Simulation summary

Formula; Case; Functional; Remark; Stable charge with the Fermi level at the VBM of β-Ga2O3 [e]; Stable charge with the Fermi level at the CBM of β-Ga2O3 [e]
an O vacancy near the interface of amorphous Al2O3 on β-Ga2O3(-201); 3.1 Å into the β-Ga2O3 from interface 2, at a site bonded to 3 Ga; r2SCAN; "one site in one model; shallow levels aren't counted"; 2; 0.00